[DFT (PBE)] WMoCo2Al4 [Pmm2], +1% biaxial strain in the (001) plane, other dimensions held (remark: not the ground state): density of states N(E) averaged over approximately EF ± 0.2 eV = 0.816 states/eV per atom, spin polarization near the Fermi level = 4.48 %, largest local spin magnetic moment μ_spin = 1.110 Bohr magnetons, elastic strain energy = 3.101 meV atom⁻¹, avg. in-plane stress (+ = tension) = 3.563 GPa
[rSCAN] Ti-Ir-Co compound TiIrCo2 [No. 123], -0.5% biaxial strain parallel to (110): density of states N(E) averaged over approximately EF ± 0.2 eV = 0.950 states/eV per atom, average vF = 3.261 10⁵ m/s
[DFT (PBEsol)] TiPtNi2Si4 [Pm]: density of states N(E) averaged over approximately EF ± 0.2 eV = 0.343 states/eV per atom
[r²SCAN+rVV10] SbTaS4 [Cm], at 4.5 GPa: density of states N(E) averaged over approximately EF ± 0.2 eV = 0.222 states/eV per atom
[PW91] Co-Cu-Sn compound CoCuSn [No. 194]: density of states N(E) averaged over approximately EF ± 0.2 eV = 0.686 states/eV per atom
[DFT (PBE)] hafnium tin sulfide HfSnS4 [No. 65]: density of states N(E) averaged over approximately EF ± 0.2 eV = 0.085 states/eV per atom
[DFT (PBE)] lanthanum gold antimonide La2Au3Sb [No. 25], +1% biaxial strain parallel to (001): density of states N(E) averaged over approximately EF ± 0.2 eV = 0.540 states/eV per atom, elastic strain energy = 1.512 meV atom⁻¹, avg. in-plane stress (+ = tension) = 0.967 GPa
[r2SCAN meta-GGA] TiSSe [No. 156]: density of states N(E) averaged over approximately EF ± 0.2 eV = 0.178 states/eV per atom, average vF = 3.553 10⁵ m/s
[LDA (VWN)] Ge2BiGaTe5 [No. 160]: density of states N(E) averaged over approximately EF ± 0.2 eV = 0.312 states/eV per atom
[vdW-DF] cobalt lead hydride CoPbH3 [No. 63]: density of states N(E) averaged over approximately EF ± 0.2 eV = 0.474 states/eV per atom
[PW91] γ-TiH [No. 131], +1.5% biaxial strain parallel to (001): density of states N(E) averaged over approximately EF ± 0.2 eV = 0.599 states/eV per atom, average vF = 2.463 10⁵ m/s, avg. in-plane stress (+ = tension) = 2.598 GPa
[DFT (PBE)] niobium palladium silicide NbPdSi2 [No. 11], at p = 6 GPa: density of states N(E) averaged over approximately EF ± 0.2 eV = 0.388 states/eV per atom
[DFT (PBE)] NbRu [P63/mmc]: density of states N(E) averaged over approximately EF ± 0.2 eV = 0.764 states/eV per atom, average vF = 5.039 10⁵ m/s
[DFT (PBE)] WSeTe, sheet, +6% uniaxial strain along a shortest lattice vector, other dimensions held (remark: doubtful): density of states N(E) averaged over approximately EF ± 0.2 eV = 0.130 states/eV per atom
[r²SCAN+rVV10] Hf3Zr3C4 [P3m1], on the lattice of Hf3Ti3C4: density of states N(E) averaged over approximately EF ± 0.2 eV = 0.180 states/eV per atom
[DFT (PBE)] HfPtSi4 [Amm2]: density of states N(E) averaged over approximately EF ± 0.2 eV = 0.473 states/eV per atom
[DFT (PBEsol)] tungsten rhenium selenide WReSe4, two-dimensional crystal, ε_biax = +3.6% in plane: density of states N(E) averaged over approximately EF ± 0.2 eV = 0.354 states/eV per atom, elastic strain energy = 36.06 meV atom⁻¹, average in-plane stress (tensile positive) = 4.644 N/m
[DFT-LDA] copper zinc phosphide Cu3Zn3P4 [No. 215]: density of states N(E) averaged over approximately EF ± 0.2 eV = 0.365 states/eV per atom
[DFT (PBE)] Pt-Zn-Sn compound PtZnSn8 [No. 21], lattice parameters set to NiZnSn8 values: density of states N(E) averaged over approximately EF ± 0.2 eV = 0.458 states/eV per atom
[DFT (PBE)] TaNb2CN2 [No. 187]: density of states N(E) averaged over approximately EF ± 0.2 eV = 0.401 states/eV per atom
[r2SCAN meta-GGA] tungsten arsenide WAs2 [No. 12], -2.4% biaxial strain parallel to (010), zero out-of-plane strain: density of states N(E) averaged over approximately EF ± 0.2 eV = 0.359 states/eV per atom
[DFT (PBE)] ZrTiN2 [P4/mmm], at 6 GPa: density of states N(E) averaged over approximately EF ± 0.2 eV = 0.419 states/eV per atom, average vF = 7.217 10⁵ m/s
[DFT (PBE)] WMo4As4P [No. 8], +1.6% biaxial strain parallel to (001): density of states N(E) averaged over approximately EF ± 0.2 eV = 0.456 states/eV per atom
[r2SCAN meta-GGA] WRuP2I2 [No. 187]: density of states N(E) averaged over approximately EF ± 0.2 eV = 0.781 states/eV per atom
[DFT-LDA] C40 NbSi2 [P6422]: density of states N(E) averaged over approximately EF ± 0.2 eV = 0.380 states/eV per atom
[vdW-DF] layered perovskite Sr2MoO4 [No. 139]: density of states N(E) averaged over approximately EF ± 0.2 eV = 0.353 states/eV per atom
[DFT (PBEsol)] CaF2-type CoSi2, uniaxial strain ε = -3% along [111]: density of states N(E) averaged over approximately EF ± 0.2 eV = 0.337 states/eV per atom, average vF = 7.436 10⁵ m/s, tension-positive uniaxial stress = -8.165 GPa
[DFT (PBE)] SnGe6Pb [No. 6], +1% biaxial strain parallel to (100) (remark: doubtful): density of states N(E) averaged over approximately EF ± 0.2 eV = 0.113 states/eV per atom
[LAK] zinc lead silicide ZnPbSi [No. 194] (remark: doubtful): density of states N(E) averaged over approximately EF ± 0.2 eV = 0.465 states/eV per atom
[RPBE] iridium platinum silicide IrPtSi2 [No. 31]: density of states N(E) averaged over approximately EF ± 0.2 eV = 0.135 states/eV per atom
[DFT (PBEsol)] RuPd2Ni3Si3 [Amm2], -1.5% biaxial strain in the (001) plane: density of states N(E) averaged over approximately EF ± 0.2 eV = 0.447 states/eV per atom, elastic strain energy = 5.125 meV atom⁻¹, avg. in-plane stress (+ = tension) = -4.473 GPa
[r2SCAN meta-GGA] lead osmium arsenide PbOsAs2 [No. 160], at p = 4 GPa: density of states N(E) averaged over approximately EF ± 0.2 eV = 0.649 states/eV per atom, average vF = 4.541 10⁵ m/s